Cs3SbAsI9 (P3m1) was studied in LAK (remark: doubtful: it includes the strain energy of another functional's geometry), where its E_f equals -1.14 eV/atom.